First-principles data

crystal	system	functional	N-O distance (breaking bond) [Å]	N-O Mayer bond order (breaking bond)	Ir-O distance (forming bond) [Å]	Ir-O Mayer bond order (forming bond)
transition state of the gas-phase oxygen transfer Ir(acac)(CO) + N2O → IrO(acac)(CO) + N2	triplet path; acac: acetylacetonate	ωB97X-D3(BJ)	1.33	1.12	2.18	0.48